r2SCAN gives an O atom (bonded to 2 Ga and 1 Zn; 3.83 Å from the defect) at interstitial H (charge -1; as a hydroxyl; nearest metals Ga at 2.3 Å, Zn at 2.5 Å, Ga at 2.7 Å, Ga at 2.8 Å and Zn at 3.0 Å) in amorphous InGaZnO4 of low density (4.75 g/cm³) (remark: such values missed their lab check; a learned potential made the glass; it may ionize in a larger cell; metals trap two of the electrons, and in HSE06 such forms are almost never as stable as charge +1; includes a lasting rearrangement of the glass) a ¹⁷O QCC (C_Q) of 5.59 MHz and a η (EFG) of 0.82.